compound & symmetry & system & experimental value & functional & remark & E_surf [J/m2] \\
\hline
Ca₂NbO₆Sc (111) surface & No. 14 & - & - & r²SCAN & - & 1.34 \\
zinc-blende SeZn (110) surface & - & - & surface energy 0.6 J/m² ((110) face, fracture energy, fracture experiments) & r²SCAN & - & 0.43 \\
Ga₄Ni₃Rh (110) surface & No. 123 & spin polarisation off & - & r²SCAN & - & 1.21 \\
monazite-type AsBiO₄ (001) surface & - & - & - & r²SCAN & - & 0.46 \\
alpha-Dy (10-10) surface & - & - & - & r²SCAN & - & 1.10 \\
MgPd₃Sn (15-1) surface & No. 15 & - & - & r²SCAN & - & 1.20 \\
stannite CdCu₂GeTe₄ (001) surface & - & - & - & r2SCAN+rVV10 & may be polar & 0.90 \\
Pd5Si & C2/m & (023) surface & - & r²SCAN & - & 1.48 \\